{"formula": "monoclinic hafnium oxide", "case": "interstitial hydrogen, charge 0, spin 1/2, about C1 symmetry, nucleus: O with 4 Hf at 2.12 to 2.25 Å and 1 H at 2.20 Å, 2.2 Å from the atom with the most spin", "xc": "r²SCAN on HSE06 geometries", "remark": "this charge is never the stable one; in a test radical the isotropic part was over 25% off the all-electron value", "¹⁷O Fermi contact term [MHz]": -34.7, "anisotropic part b of the ¹⁷O hyperfine interaction (A∥ = a_iso + 2b) [MHz]": -8.25}